chlorine-covered germanium (001) 2×1 surface, reaction Ge2H6(g) + Cl* → GeH3* + GeH3Cl(g) (exchange with a surface group; the two bonds swap partners) at a surface Sn atom next to Ge, 2.56 nm² surface cell by rev-vdW-DF2//r2SCAN+rVV10 (remark: not checked against measurements; other bonds change too) => reaction energy with both reactants and products at infinite separation -0.35 eV, reaction energy to the adsorbed product state, referenced to the separated reactants, before desorption -0.41 eV, energy cost of desorbing the gaseous product from the surface 0.06 eV
bare (111)-oriented rhodium surface, ordered monolayer of the thiol C11H24OS (R-SH → RS* + ½ H2, R = 11-hydroxyundecyl), packing density 4.6 molecules/nm², 2 per supercell by optB88-vdW on rev-vdW-DF2 geometries (remark: this kind of calculation missed its lab check; such changes were mostly too negative; noisy by about 0.05 eV) => ΔWF upon coating -2.29 eV
clean silicon (100) surface with p(2×2) dimer buckling, band of the Si-N stretch of N bonded to two C and Si (mixed with the symmetric N-C stretch of CH3 bonded to N; one mode per cell) at the reacting site after the step HfCp(NMe2)3 → Hf(C5H5)(NMe2)2* + NMe2*, cell area 1.2 nm² by r2SCAN+rVV10 (remark: the product may have lower forms) => harmonic vibrational frequency 657 cm-1, harmonic wavenumber ν̃ of the deuterated analogue (D instead of H) 615 cm-1
amorphous In-Ga-Zn oxide (In:Ga:Zn = 1:1:4), O atom (neighbours Zn at 1.92 Å (which has 4 O), Zn at 2.04 Å (4 O), Ga at 2.08 Å (4 O), In at 2.12 Å (5 O); 2.49 Å from the defect) at an O vacancy (charge 0; the missing O was bonded to 2 Ga and 2 Zn; nearest metals Ga at 1.5 Å, Ga at 1.6 Å, Zn at 2.5 Å, Zn at 2.8 Å and Zn at 3.3 Å), 1 eV broadening, energy scale calibrated to ZnO's measured peak by r2SCAN with a full core hole (remark: such values missed their lab check; a learned potential made the glass; includes a lasting rearrangement of the glass) => oxygen K-edge XAS onset (0.25 Mb cross-section threshold) 531.49 eV, absorption-weighted mean photon energy ⟨E⟩ at the O K edge from 528 to 548 eV 538.61 eV, O K-edge NEXAFS peak position (1st of 3) 533.9 eV, energy position of oxygen K-edge XANES peak 2 of 3 535.5 eV, O K-edge photoabsorption peak location (no. 3 of 3) 538.8 eV
non-crystalline In-Ga oxide of metal composition In:Ga = 1:2, Ga atom (bonded to 6 O at 1.89 to 2.08 Å), undefected host, quenched structure no. 8 by r2SCAN with semicore states (remark: such values missed their lab check; a learned potential made the glass; the sign means little, as η is near 1) => gallium-71 quadrupolar coupling C_Q -11.2 MHz
gas-phase silylation Ir(acac)(CO)2 + Si2Cl6 → Ir(SiCl3)(CO)2 + SiCl3OC(CH3)(CHC(CH3)(O)), acac: acetylacetonate by transition-state theory with Eckart tunneling on ωB97M-V//ωB97X-D3(BJ) (remark: not checked against measurements; part of the path wasn't followed, so the barrier may be higher; the pair may be trapped as a complex) => log₁₀ reaction probability per collision (100 °C, high-pressure limit) -21.6, log₁₀ reaction probability per collision (200 °C, high-pressure limit) -18.3, log₁₀ reaction probability per collision (300 °C, high-pressure limit) -16.2, log₁₀ reaction probability per collision (400 °C, high-pressure limit) -14.7
OH-terminated α-Al2O3(0001) with 15.3 bridging OH nm⁻², band of the Al-O stretch of OH bonded to two Al (mixed with the bend of OH bonded to two Al; one mode per cell) at the reacting site before the step O-H* + (O)2MoF4* → (O)3MoF3* + HF (earlier: MoF6 binds at O-H and loses F as HF, then the grafted group loses F as HF to another O-H), cell area 1.4 nm² by rev-vdW-DF2 (remark: not checked against measurements; less sure, as it couples to atoms that were held) => IR intensity per cell with the field normal to the surface 0.0 km/mol
nickel segregated at the Mo(110)∥Ru(0001) coincidence interface, A = 1.05 nm² per solute, coincidence lattice of 15:16 surface meshes, azimuthal rotation 24.7°, Ru strained by 3% and 0.9% by RPBE (remark: not checked against measurements; an idealized interface, with no sites tried inside the Ru) => impurity segregation energy from substitutional solution in bulk molybdenum, energetically most favourable site (negative if bound) -0.71 eV
H-terminated Ge(100)-(2×1) (one H per dimer atom), etch step (*Ge)2(*GeH)Ge(CH3) + H2O(g) → (*Ge)2Ge(CH3)(OH) + *GeH2 (H2O breaking the Ge-Ge dimer bond), 1.28 nm² surface cell by r2SCAN+rVV10 (remark: not checked against measurements) => E_ads = E(surface + reactant) − E(surface) − E(reactant) -0.22 eV, reaction energy ΔE_r (product relative to isolated reactants) 0.07 eV
cubic aluminium antimonide, O at the Sb position (OSb), defect charge -1, O relaxes away from the ideal site by PBEsol (partly with r2SCAN force constants) + T-matrix (remark: not checked against measurements; the defect's scattering is probably a little low; a charged defect's resonance can depend on the cell's size) => ν_res, lowest resonant scattering frequency of phonons, sharp or broad, from phase shifts 2.9 THz
interstitial H at the interface between SiO2 and Si0.5Ge0.5(001) strained to the Si lattice, site in a-SiO2 at 0.4 Å from interface no. 2, coordinated by 1 Si in the +1 state and by 1 Si in the -1 state by HISS (remark: one site in one model; its rebonding leaves an atom further out short of a bond; the same calculation in HSE06 missed its lab check) => thermodynamic charge transition level ε(0/-1) referenced to the Si0.5Ge0.5 valence band maximum 0.62 eV
zinc-blende Si0.5Ge0.5, vacancy-O pair (V_Ge–O_i), ordered alloy, total magnetic moment 1 μB for q = -1 and 0 μB for q = -2 by HISS (remark: the same atoms are lower as another defect; such barriers missed their lab check, and real ones can be far lower) => classical electron-capture energy barrier from the crossing of the configuration-coordinate curves, initial charge -1 0.03 eV, Marcus-theory energy barrier to electron capture, initial charge -1 0.02 eV, Marcus hole-capture barrier, q = -2 1.17 eV
step RuF5* + Zn* → RuF4* + ZnF* on Ru(0001) with a preadsorbed Zn coverage of 15.7 nm⁻², surface cell area 1.02 nm² by RPBE//rev-vdW-DF2 (remark: an adsorbed state may be short-lived; it may split as it lands; the barrier may be too low, as DFT didn't follow the whole path; no saddle, as the path falls straight to the products) => E_max(proposed path) − ΣE(separately adsorbed reactants) 0.30 eV
amorphous oxide with a metal composition of In:Ga:Zn = 3:2:1, Ga atom (bonded to 5 O; to 4 O without the defect; 3.93 Å from the defect) at an O vacancy (charge 0; the missing O was bonded to 3 In and 1 Ga; nearest metals In at 1.9 Å, In at 2.1 Å, In at 2.4 Å, Ga at 2.4 Å and Ga at 3.7 Å) by LAK on r2SCAN geometries (remark: such values missed their lab check; a learned potential made the glass; it may ionize in a larger cell) => gallium-71 quadrupolar coupling C_Q -7.9 MHz
m-zirconium oxide, Al-Al pair (AlZr–AlZr), charge -2, atom: Al with 6 O at 1.87 to 2.26 Å, part of the defect by HSE06 ΔSCF on r2SCAN geometries (remark: such values missed their lab check, which had only other elements) => ΔE_B(Al 2p) relative to Al_Zr (q = -1) -0.43 eV
Mg substituting for Hf near the a-HfO2/a-SiO2 interface, d = 0.2 Å from interface 2 (a-SiO2 side), 7-coordinated by O, E_F = E_V of a-HfO2, reservoirs hcp Mg and hcp Hf by r2SCAN (remark: one site in one model; not converged with the cell's size; not checked against measurements) => defect formation energy in charge state -2 7.22 eV
glassy GeSe, reaction Ge-Ge + HF → Ge-F + H-Ge of one molecule with one Ge-Ge bond, at a 2.5 Å bond chosen as representative, where the Ge under attack is bound to 2 Se and 2 Ge and the departing Ge to 2 Se and 2 Ge, the latter's back bonds at 92°, 99° and 144° to the bond by PBE0-D3(BJ) on r2SCAN+rVV10 geometries (remark: the same calculation in r2SCAN+rVV10 missed its lab check on reaction energies; a learned potential made the glass) => ΔE_r with respect to the isolated gas molecule and the empty glass host (exothermic if < 0) 0.53 eV
reaction Zr(N(CH3)2)3(Cp)* → Zr(cyclo[CCHCHCHCH])(N(CH3)2)3* + H* on Si-terminated ZrSi2(021) (axes c < a < b) by optB88-vdW//rev-vdW-DF2 (remark: this method puts whole depositions too far uphill) => reaction energy E_rxn, non-interacting separate adsorbates -1.01 eV
near-interfacial V_O in an amorphous La2O3/HfO2 bilayer, both layers amorphous, distance to interface 1 = 0.5 Å, in a-HfO2, nearest neighbors 2 × Hf, 2 × La by HSE06 (remark: one site in one model; a lower structure may be missing; this method missed its lab check) => E(+2/+1) − E_V, with E_V of amorphous La2O3 3.57 eV, E_C − E_t (+2/+1, a-La2O3) 1.15 eV, E(+2/+1) − E_V, with E_V of amorphous HfO2 4.25 eV, E_C − E_t (+2/+1, a-HfO2) 1.30 eV
a free-standing (011) film of 8 cation layers cut from polar orthorhombic (Pca21) Hf0.5Zr0.5O2, polar axis c, Hf and Zr in alternate planes, with 2 × (F⁻ added on the positive face and O replaced by F on the negative face) per 37 Å² cell by one-shot HSE06 on r2SCAN+rVV10 orbitals and geometries (remark: not checked against measurements; it may have no barrier to the lower form; only metastable; the k-mesh can miss a band edge) => electron affinity from the bulk CBM at the positive polar surface 1.15 eV, bulk-based EA of the negatively polarized surface 0.93 eV
ferroelectric LN (space group #161), Sc at the Nb position (ScNb) by HSE06 (remark: less sure for a partly filled d or f shell; the host's gap is unsure) => (2+/+) CTL above the VBM 1.15 eV, (2+/+) CTL below the CBM 3.98 eV
Sn(CH3)2Cl2 + HCl → Sn(CH3)Cl3 + CH4 (gas-phase protonolysis) by transition-state theory with Eckart tunneling on r2SCAN-D4//ωB97X-D3(BJ) (remark: the same calculation in ωB97M-V missed its lab check on rates) => base-10 logarithm of the limiting high-pressure rate constant k_∞ in cm³ molecule⁻¹ s⁻¹ at 100 °C -26.5, base-10 logarithm of the limiting high-pressure rate constant k_∞ in cm³ molecule⁻¹ s⁻¹ at 200 °C -23.7, base-10 logarithm of the limiting high-pressure rate constant k_∞ in cm³ molecule⁻¹ s⁻¹ at 300 °C -21.9, base-10 logarithm of the limiting high-pressure rate constant k_∞ in cm³ molecule⁻¹ s⁻¹ at 400 °C -20.5
an extra Sc atom in hydrogenated amorphous silicon carbide (SiC:H) with 42% H, mean over cells' lowest sites by PBEsol on r2SCAN geometries (remark: not checked against measurements; the glass is a bond-switching model; charge or spin leaves the guest in some cells; a charge between them is left out, as it didn't stay on the guest; inside a band) => (3+/+) CTL above the VBM -0.31 eV
4H-carborundum (space group #186), Al-Be pair (AlSi–BeSi), 4H polytype, charge 0, spin 1/2, on the hexagonal site of Si and the quasi-cubic site of Si, about Cs symmetry, nucleus: Si with 4 C at 1.87 to 1.90 Å, 1.87 Å from the atom with the most spin, mean of 2 alike, the higher in isotropic coupling's size of 2 such by r2SCAN on HSE06 geometries (remark: the ground state is unsure; may be spin-contaminated) => N↑ − N↓ in the atom's Voronoi cell 0.001 electrons